DFT results

formula, space group, case, theory, formation energy E_f [eV]
CrBaS2, P4/nmm, "neutral Cr vacancy defect (VCr), in the chromium-rich limit", DFT-r2SCAN, 0.30
YBa3B9O18, P63/m, "neutral O vacancy defect (VO), under O-rich conditions, 12i site with fractional coordinates 0.12, 0.62, 0.58", DFT-r2SCAN, 5.76